First-principles data

| Crystal | Space group | System | Theory | Remark | Result |
|---|---|---|---|---|---|
| MgB9N | R-3m, rhombohedral | point defect S_N, in the growth limit that most favours this defect | r²SCAN with HSE06 band edges | - | formation energy with Fermi level in mid gap 0.93 eV |
| CuPt-ordered Ga0.5Al0.5As(11-20) | R3m, rhombohedral | terminated by GaAlAs2 over GaAlAs2 | DFT-r2SCAN | - | tensile surface stress averaged over directions 0.6 N/m |
| fresnoite-type barium titanium germanate(110) | P4bm, tetragonal | terminated by GeO over 2 O, from the bulk band edges | DFT-r2SCAN | - | electron affinity 2.35 eV |
| CaAl2O7B2 | R-3c, rhombohedral | point defect Si_B | r²SCAN with HSE06 band edges | - | zero phonon line (electron capture at charge +1) 3.41 eV; relaxation energy (electron capture at charge +1) 2.53 eV; mean phonon energy (electron capture at charge +1) 50 meV; lower bound on the Huang Rhys factor (electron capture at charge +1) 50.6; classical barrier to nonradiative capture (electron capture at charge +1) 0.08 eV |
| Si2ON2 (disilicon dinitride oxide) | Cmc2_1, orthorhombic | point defect Cr_i, in the growth limit that most favours this defect | r²SCAN with HSE06 band edges | - | formation energy with Fermi level in mid gap 2.66 eV |
| CrGaTeO6(100) | P4_2nm, tetragonal | terminated by 3 O over GaCrTe | r²SCAN+U | - | moment within spheres of topmost atoms (Cr) 2.25 μB |
| theta-aluminum(III) oxide | C2/m, monoclinic | (N_O–N_O) defect complex | DFT-HSE06 | shallow levels aren't counted | highest stable charge 3 e; lowest stable charge -2 e |
| α-pentalithium aluminate | - | point defect Ho_Li, 8c site (0.17, 0.62, 0.61) | r²SCAN with HSE06 band edges | further charges may be stable; 4f levels left out | transition level above valence band (+2/+1) 5.03 eV; transition level below conduction band (+2/+1) 1.60 eV; transition level above valence band (+1/0) 5.76 eV; transition level below conduction band (+1/0) 0.87 eV |